First-principles data

Within r²SCAN, LaZn3Ga4 (space group P4/mmm) is found to have a mean Bader basin volume (La) of 23.0 Å³, a mean Bader basin volume (Zn) of 17.0 Å³ and a mean Bader basin volume (Ga) of 19.0 Å³.
Within r2SCAN+rVV10, AgBiAuTe3 (space group P21/m) is found to have a mean Bader basin volume (Ag) of 20.1 Å³, a mean Bader basin volume (Bi) of 26.8 Å³, a mean Bader basin volume (Au) of 23.2 Å³ and a mean Bader basin volume (Te) of 33.9 Å³.